LAK on r²SCAN geometries gives an O atom (bonded to 2 Ga and 1 Zn at 1.84 to 1.96 Å) in amorphous gallium-zinc oxide (1:2 Ga:Zn) (defect-free, melt-quenched sample 1) (remark: such values missed their lab check; a learned potential made the glass) an electric quadrupole coupling constant C_Q of the O-17 nucleus of 4.36 MHz. r²SCAN with semicore states predicts that an O atom (bonded to 1 In, 1 Ga and 2 Zn at 1.85 to 2.36 Å) in amorphous InGaZnO4 (defect-free, quenched sample 4) (remark: such values missed their lab check; a learned potential made the glass) has an electric quadrupole coupling constant C_Q of the O-17 nucleus of -3.25 MHz.